First-principles data

Ge2Sb2Se5 (space group No. 164) by hybrid DFT (HSE06) -> calculated band gap 0.46 eV
ReAlGe (space group No. 107) by DFT (r2SCAN) -> density 11.14 g/cm³, energy above competing phases -22 meV/atom, cohesive energy 5.22 eV/atom
BiInS3 (space group P21/m) by DFT (r2SCAN) -> electronic permittivity by r2SCAN 8.98
Bi2Ge3Se6 (space group No. 166) by vdW-DF-cx -> formation energy -0.30 eV per atom
Y2Co3Al9 (space group No. 63) by r²SCAN+DMFT at 600 K with a fixed double counting, paramagnetic -> paramagnet's gap by DMFT 0.0 eV, mass enhancement by DMFT 1.14, largest instantaneous local moment along one axis by DMFT 1.32 μB, paramagnet's largest lasting local moment along one axis by DMFT 0.10 μB
MnCrF5 (space group No. 15) by r²SCAN+U (remark: the magnetic order is undecided) -> largest atomic moment 4.18 μB, magnetisation 1.03 T, lead of parallel spins over the best other order 0.0 meV per magnetic atom
C15 ZrZn2 by the RPA on formation and cohesion (on r²SCAN's orbitals) (remark: from hcp Zr) -> formation energy by the RPA -0.28 eV per atom [observed: formation enthalpy = -148 kJ/mol (298 K)]
BaTe3(100) surface (space group No. 113) by DFT (r2SCAN) -> ionization potential 5.30 eV
Sc4C3 (space group No. 220) by r²SCAN+rVV10 -> density 3.87 g/cm³, energy above competing phases -57 meV/atom, cohesive energy 6.38 eV/atom
CuHg2GaS4(101) surface (space group No. 121) by DFT (r2SCAN) -> surface energy 0.33 J/m²
Ti3O5 (space group No. 12) by r²SCAN+U -> net magnetic moment 0.00 μB per atom
LiTaO2 (space group No. 194) by G0W0 with the Bethe-Salpeter equation (from r²SCAN) -> calculated optical gap by G0W0 and the Bethe-Salpeter equation 2.65 eV, energy of the lowest direct exciton by G0W0 and the Bethe-Salpeter equation 2.65 eV, calculated binding energy of the exciton that the optical gap counts 0.19 eV
KNaS2O7 (space group No. 2) by r²SCAN+rVV10 -> shear modulus 15 GPa, Young's modulus 39 GPa
Ba2MgTe3 (space group No. 62) by diffusion Monte Carlo on cohesion (with LDA's fixed nodes, against r²SCAN) -> correction by diffusion Monte Carlo to the cohesive energy 0.05 eV per atom
La3SiTe2(010) surface (space group No. 70) by r²SCAN+rVV10 -> surface energy 0.68 J/m²
K2Si4O9 (space group No. 176) by DFT (r2SCAN) -> density 3.08 g/cm³, energy above competing phases -6 meV/atom, cohesive energy 5.92 eV/atom [observed: K2Si4O9 (phase not stated): density = 2.335 g/cm³]